| formula | system | functional | remark | overall ΔE‡ (no ZPE correction) [eV] |
|---|---|---|---|---|
| inward diffusion of Cl at the Ru(0001) surface | 1.7 Cl atoms/nm², from its most stable site on the surface to that 2.15 to 4.3 Å deep | BEEF-vdW on rescaled rev-vdW-DF2 geometries | not checked against measurements; the saddle leads to a state with a displaced host atom | 8.90 |